At the HSE06 on r2SCAN geometries level, a Ga atom (bonded to 4 O at 1.80 to 1.89 Å) (the higher in coupling of 2 such) in amorphous indium gallium oxide with an atomic In:Ga ratio of 2:1 (defect-free, quenched sample 6) (remark: such values missed their lab check; a learned potential made the glass) shows a quadrupole coupling C_Q of ⁷¹Ga of 22.1 MHz.

According to TASK on r2SCAN geometries, mercury-doped InP (F-43m) with a dopant concentration of 6.1×10²⁰ atoms/cm³ (3.12% of the indium replaced) (periodic array of neutral dopants, at the undoped r2SCAN+rVV10 lattice, no spin-orbit coupling) (remark: the same calculation in HSE06 missed its lab check) has a calculated change in the band gap on doping (between the host-like band edges) of -0.096 eV.

At the r²SCAN level, the 12 O atoms (those within 4 Å of the defect) at an O vacancy holding one H (charge -1; as H on metal; the missing O was bonded to 2 In and 2 Zn; nearest metals Zn at 2.1 Å, Zn at 2.2 Å, In at 2.5 Å, In at 2.5 Å and In at 3.2 Å) in amorphous In-Zn oxide (In:Zn = 2:1) (remark: not checked against measurements; a learned potential made the glass; the structure isn't a minimum in HSE06; it may ionize in a larger cell; metals trap two of the electrons, and in HSE06 such forms are almost never as stable as charge +1; includes a lasting rearrangement of the glass; without the cell's charged background, about 0.2 eV higher per unit of positive charge) shows a mean initial-state O 1s binding-energy shift (relative to the same atoms without the defect) of 0.04 eV.

At the vdW-DF2 level, C₂H₄ on a (2×1)-O overlayer at threefold hollows on W(110), θ_O = 1/2 ML (coverage 0.88 per nm², intact) shows a shortest bond from adsorbate C to surface W of 2.36 Å.

At the r2SCAN with a full core hole level, an O atom (neighbours Ga at 1.80 Å (which has 4 O), Ga at 1.84 Å (4 O), Zn at 1.96 Å (4 O)) in amorphous Ga-Zn oxide (Ga:Zn = 1:1) (defect-free, quenched sample 5, 1 eV broadening, energy scale calibrated to ZnO's measured peak) (remark: such values missed their lab check; a learned potential made the glass) shows an onset of the O K-edge absorption (where the cross-section reaches 0.25 Mb) of 532.62 eV, a centroid of the O K-edge absorption (over 528 to 548 eV) of 539.02 eV, a peak energy of the O K-edge absorption (1st of 2 peaks) of 536.3 eV and a peak energy of the O K-edge absorption (2nd of 2 peaks) of 540.2 eV.

According to HSE06 + one-dimensional multiphonon theory, a nitrogen-for-oxygen substitution (NO) in monoclinic zirconia (No. 14) (on the O site with 3 Zr neighbours at a mean 2.09 Å, net spin 1 μB at charge +2 and 0 μB at charge +1, in a metastable form at charge +2) (remark: one charge is never the lowest (negative U); other routes probably dominate; such values missed their lab check badly, and real capture can be far faster) has a direct multiphonon capture cross-section at 300 K (electron capture at charge +2) of 1.1e-23 cm², a direct multiphonon capture cross-section at 150 K (electron capture at charge +2) of 1.4e-24 cm², a direct multiphonon capture cross-section at 450 K (electron capture at charge +2) of 1.6e-22 cm², a direct multiphonon capture coefficient at 300 K (electron capture at charge +2) of 7e-17 cm³/s and an activation energy of the capture cross-section near 300 K (electron capture at charge +2) of 0.14 eV.

According to PBEsol, Mn_6/1T-HfS₂ (monolayer) (unreacted with the surface) (remark: the same calculation in r2SCAN+rVV10 missed its lab check; the flat form isn't level) has an energy of the heaped or upright form less the flat-lying form of -0.20 eV.

According to rev-vdW-DF2//r2SCAN+rVV10, MeOH adsorbed on GaAs(110), with one OH on each top Ga and one H on each top As (coverage 0.74 per nm², intact) (remark: not checked against measurements; the surface is metastable, as it has a lower form) has an adsorption energy (negative if bound) of -0.74 eV.

At the r²SCAN level, the oxygen vacancy (VO) in rutile tin dioxide (net spin 0 μB at charge +2 and 1 μB at charge +1) (remark: such energies were too low in their lab check) shows a vertical photoionization energy (electron release from charge +1) of 1.20 eV and a vertical emission energy if radiative (hole capture at charge +1) of 0.58 eV.

At the r2SCAN+rVV10 on rescaled r2SCAN geometries level, one P atom captured by the N monovacancy in molybdenum mononitride (No. 62) (remark: not checked against measurements; the small cell strains the interstitial, raising its energy) shows a log10 of the vacancies per host atom needed to trap half of the P (100 °C) of -60.7, a log10 of the vacancies per host atom needed to trap half of the P (400 °C) of -33.5 and a log10 of the vacancies per host atom needed to trap half of the P (800 °C) of -20.9.

At the r2SCAN with HSE06 band edges level, a phosphorus-for-indium substitution (PIn) in InAl₃As₄ (No. 215) (an ordered alloy, in the growth that favours it most, with chemical potentials relative to the elements of -0.24 eV for P and -0.78 eV for In) (remark: not checked against measurements) shows a formation energy with Fermi level at valence band top (charge +2) of 0.13 eV, a formation energy with Fermi level at valence band top (charge +1) of 0.93 eV, a formation energy with Fermi level at valence band top (charge 0) of 2.13 eV, a formation energy with Fermi level at valence band top (charge -1) of 3.98 eV, a formation energy with Fermi level at valence band top (charge -2) of 6.27 eV and a formation energy with Fermi level in mid gap of 2.01 eV.

According to r²SCAN, a hydroxyl's H at an O vacancy holding two H (charge +2) in a-In–Ga–Zn–O with cation ratio In:Ga:Zn = 5:1:6 (remark: such values missed their lab check, which had only other elements; a learned potential made the glass; some sites include a lasting rearrangement of the glass) has a size of the quadrupole coupling C_Q of ²H (mean over 7 sites) of 0.200 MHz, a size of the quadrupole coupling C_Q of ²H (lowest of 7 sites) of 0.113 MHz, a size of the quadrupole coupling C_Q of ²H (highest of 7 sites) of 0.283 MHz and a scatter (1σ) of the size of the quadrupole coupling C_Q of ²H (over 7 sites) of 0.063 MHz.

According to r²SCAN, an O atom (bonded to 1 In, 1 Ga and 1 Zn at 1.84 to 2.14 Å) in a-In–Ga–Zn–O with cation ratio In:Ga:Zn = 10:1:1 (defect-free, quenched sample 5) (remark: such values missed their lab check; a learned potential made the glass; the sign means little, as η is near 1) has a quadrupole coupling C_Q of ¹⁷O of 3.66 MHz and a field-gradient asymmetry η of 0.95.

According to RPBE//rev-vdW-DF2, cleavage of CH₂CH* into CH₂C* + H* on a D0₂₃ ZrAl₃(110) slab terminated by Al has an activation barrier from the adsorbed reactant of 1.01 eV.

At the r2SCAN+rVV10 on rescaled rev-vdW-DF2 geometries level, a substitutional Co atom in the top layer of Ru(101̄1) (remark: the same calculation in rev-vdW-DF2 missed its lab check on pure metals) shows a substitution energy (Co taken from ferromagnetic solid Co, Ru returned to solid Ru) of 0.09 eV.

According to harmonic transition-state theory on optB88-vdW//rev-vdW-DF2, the reaction RhCl(CO)* → RhCl* + CO* on Si-terminated MnP-type RhSi(011) (b < a < c) with 15.2 Si per nm² preadsorbed (1.58 nm² cell) (remark: the same calculation in rev-vdW-DF2 missed its lab check on clean surfaces' barriers; the surface itself rearranges; the barrier may be too high, as the path starts above the reactants' lowest state) has a log10 of the backward rate constant in s⁻¹ (300 °C, per site at unit coverages) of 7.0.